TaNb₃O₈ [Cmmm, No. 65] / optB88-vdW (remark: doubtful: it includes the strain energy of another functional's geometry) / energy of formation: -2.88 eV per atom
Cd₂SSe [Cm, No. 8], ordered Cm structure with 44% unlike-atom pairs / revPBE (remark: doubtful: it includes the strain energy of another functional's geometry) / energy of formation: -0.61 eV per atom